formula; case; functional; remark; initial-state O 1s core-level binding energy shift relative to the O average in the defect-free film [eV]; change in the atom's initial-state O 1s binding energy on introducing the defect [eV]
amorphous InGaZnO4 (cooled at 270 K/ps); "O atom (of a hydroxyl; neighbours Zn at 2.04 Å (which has 6 O), Zn at 2.06 Å (4 O), In at 2.24 Å (6 O); H at 0.975 Å; 0.98 Å from the defect) at interstitial H (charge +1; as a hydroxyl; nearest metals Zn at 2.4 Å, Zn at 2.5 Å, Ga at 2.6 Å, In at 2.8 Å and Zn at 2.8 Å)"; DFT-r2SCAN; "not checked against measurements; a learned potential made the glass; includes a lasting rearrangement of the glass; without the cell's charged background, about 0.2 eV higher per unit of positive charge; with the core hole its sign may differ"; 1.06; 0.95